Calculations on the aqueous cleavage of the Si-O bond of Si(OPO(OH)2)(OSiH3)2-OSiH3 (a cluster model of SiO2) by water (helped by H3PO4) (3 further explicit waters, etchant at 1 mol/L, associative path) with ωB97M-V/SMD//B3LYP-D4 (remark: this method missed its lab check; in ωB97M-V/SMD it lies below a neighboring minimum, so is no barrier from that side) yield a free energy at 25 °C of the third activated complex (cleavage of the Si-O bond) with the separated reactants taken as zero of 33.0 kJ mol⁻¹. Calculations on an isolated pair of neutral Ge and Lu atoms (lowest electronic state found, spin-unrestricted) with scalar-relativistic r2SCAN yield a spin-squared expectation value ⟨S²⟩ at 0.35 Å of 3.76, a spin-squared expectation value ⟨S²⟩ at 0.4 Å of 0.76, a spin-squared expectation value ⟨S²⟩ at 0.45 Å of 0.75, a spin-squared expectation value ⟨S²⟩ at 0.5 Å of 0.75, a spin-squared expectation value ⟨S²⟩ at 0.6 Å of 3.76 and a spin-squared expectation value ⟨S²⟩ at 0.7 Å of 3.77. Calculations on pyridine adsorbed on hydroxylated monoclinic HfO2(-111), with 2.3 terminal OH and 2.3 bridging OH per nm² (coverage 0.76 per nm², intact) with r2SCAN+rVV10 in VASP (remark: not checked against measurements) yield a ΔE_ads (negative means binding) of -1.49 eV. With B2GP-PLYP-D3(BJ)//ωB97X-D3(BJ), we obtain for the electron-induced loss of a singly charged chlorine cation from gas-phase WCl5(NH2) leaving neutral WCl4(NH2) and 2 free electrons (remark: not checked against measurements) a reaction threshold energy from thermochemistry at 0 K of 15.00 eV.